| crystal | case | method | remark | enthalpy relative to the separated reactants at 298 K [kJ/mol] |
|---|---|---|---|---|
| complex of RhCl(CO)2 with Si(CH2CHCH2)(CH3)3 formed when Rh(CH2CHCH2)(CO)2 and SiCl(CH3)3 exchange ligands in the gas phase | singlet state | PW6B95-D3(BJ)//ωB97X-D3(BJ) | not checked against measurements | 17.3 |
| complex of Mo(CH3)4F2 with Al(CH3)2F formed when Mo(CH3)3F3 and Al(CH3)3 exchange ligands in the gas phase | singlet state | ωB97M-V//ωB97X-D3(BJ) | not checked against measurements | -196.2 |
| product complex of the gas-phase ligand exchange Sc(N(CH3)2)3 + Al(CH3)3 → Sc(N(CH3)2)2(CH3) + Al(N(CH3)2)(CH3)2 | singlet state | PW6B95-D3(BJ)//ωB97X-D3(BJ) | not checked against measurements | -222.6 |
| complex of Ta(CH3)3F2 with Al(CH3)2F formed when Ta(CH3)2F3 and Al(CH3)3 exchange ligands in the gas phase | singlet state | PW6B95-D3(BJ)//ωB97X-D3(BJ) | not checked against measurements | -118.1 |
| initial complex formed between W(OH)3Cl3 and H2O in the gas phase before protolytic cleavage to W(OH)4Cl2 and HCl | singlet state | PW6B95-D3(BJ)//ωB97X-D3(BJ) | not checked against measurements | -46.9 |
| the reactant complex of the gas-phase ligand exchange SiHCl2CH3 + Al(CH3)3 → SiHCl(CH3)2 + Al(CH3)2Cl | singlet | ωB97M-V//ωB97X-D3(BJ) | not checked against measurements | -27.4 |
| the reactant complex of the gas-phase protolysis MoBr4 + CH3OH → Mo(CH3O)Br3 + HBr | triplet | r²SCAN-D4//ωB97X-D3(BJ) | not checked against measurements | -63.6 |
| encounter complex of RhF6 and (CH3)2NNH2 in the gas-phase protolysis yielding Rh(CH3N(CH3)NH)F5 and HF | multiplicity = 4 | PW6B95-D3(BJ)//ωB97X-D3(BJ) | not checked against measurements | -343.1 |
| product complex (PC) for Ta(CH3O)5 + HCOOH → Ta(CH3O)4(HCOO) + CH3OH (protolysis, gas phase) | singlet state | PW6B95-D3(BJ)//ωB97X-D3(BJ) | not checked against measurements | -106.9 |
| product complex of the gas-phase protolysis Ti(N(CH3)2)3Cp + HCOOH → Ti(N(CH3)2)2(HCOO)Cp + HN(CH3)2 | singlet state | PBE0-D3(BJ)//ωB97X-D3(BJ) | not checked against measurements | -102.2 |
| the reactant complex of the gas-phase abstraction TaF5 + GeH3 → TaF4 + GeH3F | doublet | ωB97M-V//ωB97X-D3(BJ) | not checked against measurements; strong spin-orbit coupling is left out | -14.8 |
| product complex of the gas-phase protolysis Ir(acac)(CO)2 + PH3 → Ir(PH2)(CO)2 + Hacac | singlet; Hacac: acetylacetone (enol), acac: acetylacetonate | r²SCAN-D4//ωB97X-D3(BJ) | not checked against measurements | 20.0 |
| reactant complex of the gas-phase ligand exchange Rh(Me-amd)(CO)2 + Al(CH3)3 → Rh(CH3)(CO)2 + Al(Me-amd)(CH3)2 | singlet; Me-amd: N,N'-dimethylacetamidinate | r²SCAN-D4//ωB97X-D3(BJ) | not checked against measurements | -92.1 |
| the reactant complex of the gas-phase ligand exchange GeCl(CH3)3 + Al(CH3)3 → Ge(CH3)4 + Al(CH3)2Cl | singlet | PW6B95-D3(BJ)//ωB97X-D3(BJ) | not checked against measurements | -44.2 |
| intermediate of the gas-phase ligand exchange Ni(CH2CHCH2)Cp + SiH2I2 → NiCpI + SiH2ICH2CHCH2 | on the singlet surface, with no reacting bonds present except the existing Ni–C and the new Ni–I | r²SCAN-D4//ωB97X-D3(BJ) | not checked against measurements | 15.0 |
| the reactant complex of the gas-phase reaction Mo(MeCp)(CO)(NO) + Si(OH)(CH3)(OSiH3)2 → MoH(OSi(CH3)(OSiH3)2)(MeCp)(CO)(NO) | singlet; second reactant: a molecular model of a silanol beside a methyl; surface modeled: a low-k organosilicate | PBE0-D3(BJ)//ωB97X-D3(BJ) | not checked against measurements | -181.2 |
| the reactant complex of the gas-phase protolysis Ta(CH3)(NH2)2Cl2 + NH3 → Ta(NH2)3Cl2 + CH4 | singlet | r²SCAN-D4//ωB97X-D3(BJ) | not checked against measurements | -80.7 |
| reactant complex of the gas-phase oxygen transfer Ir(C2H4)(acac) + N2O → IrO(C2H4)(acac) + N2 | singlet; acac: acetylacetonate | PW6B95-D3(BJ)//ωB97X-D3(BJ) | not checked against measurements; strong spin-orbit coupling is left out | -139.5 |
| reactant adduct in the vapor-phase ligand-exchange step InF3 + SiH2Cl2 → InHF2 + SiHCl2F | singlet state | ωB97M-V//ωB97X-D3(BJ) | not checked against measurements | -60.7 |
| intermediate in the insertion reaction TiBr4 + GeH2 → Ti(GeH2Br)Br3 in the gas phase | singlet state, off-pathway, with both old and new bonds present | PW6B95-D3(BJ)//ωB97X-D3(BJ) | not checked against measurements | -120.6 |
| exit-channel complex of the gas-phase In(CH3)3 + O → In(CH2)(CH3)2 + OH abstraction | triplet electronic state | r²SCAN-D4//ωB97X-D3(BJ) | not checked against measurements | -185.7 |
| product complex of the gas-phase protolysis Ir(CH2CHCHCH2)Cp + CH3OH → Ir(CH2CHCHCH2)(CH3O) + CpH | singlet state | PW6B95-D3(BJ)//ωB97X-D3(BJ) | not checked against measurements | 90.6 |
| reactant adduct in the vapor-phase ligand-exchange step WH3Br2 + BH3 → WH4Br + BH2Br | spin multiplicity 2 | r²SCAN-D4//ωB97X-D3(BJ) | not checked against measurements; strong spin-orbit coupling is left out | -169.6 |
| reactant adduct in the vapor-phase ligand-exchange step TaH2(CH3)Cl2 + AlH3 → TaH3Cl2 + AlH2(CH3) | singlet state | ωB97M-V//ωB97X-D3(BJ) | not checked against measurements | -144.0 |